First-principles data

| Formula | Space group | Functional | Remark | Energy difference ΔE with respect to the I$\bar{4}$m2 phase [meV per atom] |
|---|---|---|---|---|
| zinc-blende SiGe | F-43m | PBE | - | -295.8 |
| PbSi | Pm-3m | RPBE | doubtful: it includes the strain energy of another functional's geometry | 47.09 |
| GeSb$_{2}$Se$_{4}$ | R$\bar{3}$m | LDA | doubtful: it includes the strain energy of another functional's geometry | 99.34 |
| ordered Cd$_{0.5}$Hg$_{0.5}$Se$_{0.5}$Te$_{0.5}$ | Pmm2 | RPBE | doubtful: it includes the strain energy of another functional's geometry | -5.14 |
| α-cristobalite GeO2 | P41212 | MACE-MPA-0 (machine-learned potential) | - | -2.32 |
| GaSi | F$\bar{4}$3m | SevenNet-0 (machine-learned potential) | - | -132.7 |
| ordered Sn$_{0.5}$Ge$_{0.5}$ | P6$_{3}$mc | MACE-MPA-0 (machine-learned potential) | - | -139.8 |
| rutile-type O$_{2}$Si | - | SevenNet-l3i5 (machine-learned potential) | - | 168.6 |
| AlCsH$_{4}$ | Cmc2$_{1}$ | LDA | doubtful: it includes the strain energy of another functional's geometry | -14.64 |
| InSi | F$\bar{4}$3m | PET-MAD-S 1.6 (machine-learned potential) | - | 41.70 |
| zinc-blende Si$_{0.5}$Sn$_{0.5}$ | - | optB88-vdW | - | -231.9 |
| Si$_{2}$Sn | P6/mmm | rev-vdW-DF2 | doubtful: it includes the strain energy of another functional's geometry | 274.9 |